DFT results

Calculations on NaLi2Nb3Rh3In3 (Imm2) with r2SCAN+SOC yield an energy relative to the composition-weighted average of LiNbRhIn and NaNbRhIn in their F-43m forms of 5.694 meV per atom.